[r²SCAN+rVV10] Ta2WTe6 (space group C2/m): unscreened plasma energy of the conduction electrons = 1.55 eV, minimum unscreened ħω_p over polarizations = 1.13 eV, energy of the lowest-lying plasmon = 18.89 eV, solar absorptivity of the opaque material = 60 %, T_vis of a 10 nm film = 34 %, width of the photon-energy range with hyperbolic dispersion = 0.00 eV